Simulation summary

Formula & Space group & System & Method & Remark & Result \\
\hline
the reaction Co(CO)* → Co* + CO* on Si-terminated CoSi2(111) precovered with 2.7 Co per nm² & - & 1.12 nm² cell & r2SCAN+rVV10//rev-vdW-DF2 & the same calculation in rev-vdW-DF2 missed its lab check on clean surfaces' barriers; may include the slab's own magnetism; the program warned about an electronic state; only an estimate, as no saddle converged & reverse activation barrier from the separately adsorbed products 1.16 eV \\
wurtzite ZnO & P63mc & In on Zn's site next to a vacancy of Zn, charge 0, spin 1/2, about C1 symmetry, nucleus: Zn with 4 O at 1.93 to 2.00 Å, 2.0 Å from the atom with the most spin & DD-PBE0 on HSE06 geometries & the isotropic part lacks core polarization & isotropic ⁶⁷Zn hyperfine coupling a -18.7 MHz; axial ⁶⁷Zn hyperfine coupling b (A∥ = a + 2b) -1.78 MHz \\
Pca2₁ HfO$_{2}$ with 3.12% Ca on cation sites, compensated by vacancies on 1.56% of O sites & - & (001) film at +2% biaxial strain, one quasi-random Hf31CaO63 cell & r2SCAN+rVV10 & - & volume per cation site 34.23 Å³; mean polar displacement of the anions from their fluorite sites 0.255 Å; mean in-plane stress (positive if tensile) 8.4 GPa \\
YAuSn & P63mc & r2SCAN structure & PBEsol + Boltzmann transport with a constant mean free path & not checked against measurements & transverse orbital magnetoresistance Δρ/ρ (averaged over three axes, with field times mean free path at 100 T nm) 1.4 %; transverse orbital magnetoresistance Δρ/ρ (averaged over three axes, with field times mean free path at 1000 T nm) 86 %; longitudinal orbital magnetoresistance Δρ/ρ (averaged over three axes, with field times mean free path at 100 T nm) 0.25 %; longitudinal orbital magnetoresistance Δρ/ρ (averaged over three axes, with field times mean free path at 1000 T nm) 8.1 % \\
clean copper (111) surface & - & reaction SiMe3Cl → C3H8ClSi* + H* (by C-H scission; SiMe3Cl = chlorotrimethylsilane), 0.88 nm² cell & r2SCAN+rVV10 & not checked against measurements & reaction energy (from the separated reactants to the adsorbed products, with the surface annealed) -0.24 eV \\
the gas-phase reaction Si2H6 + NH3 → SiH3(NH2) + SiH4 & - & - & CCSD(T)//PBE0-D3(BJ) & not checked against measurements & reaction enthalpy at 298 K -45.3 kJ/mol \\
aqueous conversion of [Sc(NO3)(H2O)5]²⁺ (pentagonal bipyramidal, singlet, ligand bound by 2 O) to [Sc(NO3)(H2O)6]²⁺ (square antiprismatic, singlet, ligand bound by 2 O) & - & balanced by liquid water; ligand, in any protonation state: nitrate & LC-ωPBE-D3(BJ)/SMD//B3LYP-D4 with no outer waters & not checked against measurements & standard Gibbs energy change at 25 °C 19.1 kJ/mol \\
amorphous carbon-doped silicon oxide (SiCOH) with a methyl/Si molar ratio of one third (represented by Si$_{30}$C$_{10}$O$_{55}$H$_{30}$) & - & reaction Si-CH3 + H2 → Si-H + CH4 of one molecule with one Si-CH3 bond, at one 1.84 Å bond picked as typical, with the attacked Si bonded to 3 O and 1 C, and the leaving C to 3 H and 1 Si at angles of 111°, 111° and 111° to the bond & transition-state theory on r2SCAN+rVV10 & not checked against measurements; the glass is a bond-switching model; other bonds change too; no tunnelling or back reaction & log10 of the prefactor in s⁻¹ (including the zero-point term, 25 °C) 10.1; log10 of the rate constant in s⁻¹ (once the molecule is beside the bond, 400 °C) -12.0; log10 of the rate per bond in s⁻¹ (in equilibrium with the gas at 1 bar, 400 °C) -15.9; log10 of the prefactor in s⁻¹ (including the zero-point term, 400 °C) 10.2; log10 of the rate constant in s⁻¹ (once the molecule is beside the bond, 900 °C) -2.7; log10 of the rate per bond in s⁻¹ (in equilibrium with the gas at 1 bar, 900 °C) -6.4 \\
reaction TeH(SiH$_{3}$)⁺(g) → Te(SiH$_{3}$)⁺(g) + H(g) & - & - & ωB97M-V//ωB97X-D3(BJ) & not checked against measurements & dissociation energy at 0 K 2.72 eV \\
Au3Cd5 & I4/mcm & r2SCAN structure & PBEsol + Boltzmann transport with a constant relaxation time & the same calculation in r2SCAN missed its lab check on Hall coefficients for a constant mean free path & ordinary weak-field Hall coefficient at 295 K (negative if electron-like) (field along a) -4.33 ×10⁻¹⁰ m³/C; ordinary weak-field Hall coefficient at 295 K (negative if electron-like) (field along c) -7.75 ×10⁻¹⁰ m³/C; ordinary weak-field Hall coefficient at 295 K (negative if electron-like) (averaged over directions) -5.47 ×10⁻¹⁰ m³/C \\
aqueous cleavage of the As-O bond of As(OH)2-OAs(OH)2 (a cluster model of the native oxide of a III-V compound of As) by H3PO4 & - & 3 further explicit waters, etchant at 1 mol/L, direct path with no adduct & ωB97M-V/SMD//B3LYP-D4 & this method missed its lab check & Gibbs energy of the reactant complex relative to the separated reactants (25 °C) 34.8 kJ/mol; Gibbs energy of the transition state relative to the separated reactants (As-O forms and As-O breaks, 25 °C) 59.5 kJ/mol; Gibbs energy of the product complex relative to the separated reactants (25 °C) 16.1 kJ/mol \\
tetragonal P42/nmc Hf$_{0.5}$Zr$_{0.5}$O$_{2}$ with Ba substituting 6.25% of the cation sites and charge-compensating vacancies on 3.12% of the O sites & - & stress-free, one quasi-random Hf15Zr15Ba2O62 cell & PBEsol & the same calculation in r2SCAN+rVV10 missed its lab check; the tetragonal cell is distorted, and is tetragonal only on average & energy relative to the polar Pca21 phase -8.4 meV per formula unit \\
Ge–H bond scission by HF(aq) in the GeH(SiH$_{3}$)F–H cluster model of SiGe & - & 3 further explicit waters, etchant at 1 mol/L, associative path & ωB97M-V/SMD//B3LYP-D4 & this method missed its lab check & Gibbs energy of the reactant complex relative to the separated reactants (25 °C) 22.6 kJ/mol; Gibbs energy of the intermediate relative to the separated reactants (adduct, 25 °C) 43.6 kJ/mol; Gibbs energy of the second transition state relative to the separated reactants (Ge-H breaks and 2 H transfers, 25 °C) 125.9 kJ/mol; Gibbs energy of the product complex relative to the separated reactants (25 °C) -5.1 kJ/mol \\
Ge substituting for one Mo atom at a depth of 0.6 Å in Si-terminated Mo$_{3}$Si(110) & - & - & RPBE on rescaled rev-vdW-DF2 geometries & the same calculation in rev-vdW-DF2 missed its lab check on pure metals & substitution energy (Ge taken from solid Ge, Mo returned to solid Mo) 1.06 eV; segregation energy (from the like site 4.1 Å deep, negative if this site is favored) -0.63 eV \\
amorphous InGaZnO$_{4}$ generated with a cooling rate of 270 K/ps & - & O atom (bonded to 2 In and 1 Zn; 2.88 Å from the defect) at interstitial H (charge -1; as H on metal; nearest metals Ga at 1.7 Å, In at 2.0 Å, In at 2.7 Å, Ga at 3.1 Å and Ga at 3.1 Å) & HSE06 on r2SCAN geometries & such values missed their lab check; a learned potential made the glass; usually not the lowest form at this charge & quadrupole coupling C_Q of ¹⁷O 5.99 MHz \\
zinc-blende GaAs & F-43m & Ca on Ga's site, charge -1, no free-carrier scattering, 1e20 defects/cm³ & PBEsol (partly with r2SCAN force constants) + T-matrix and Boltzmann transport & the same calculation in r2SCAN missed its lab check on dopants that give free carriers; from a small supercell, whose images affect the defect strongly & lattice thermal conductivity at 300 K (with only the defect's mass change) 33.9 W/(m K) \\